Calculated properties

Crystal & Space group & Case & Method & Ionization potential [eV] \\
\hline
tetragonal CuAlAs$_{2}$ & P$\bar{4}$2$_{1}$m, #113 & (101) surface plane & r²SCAN & 4.97 \\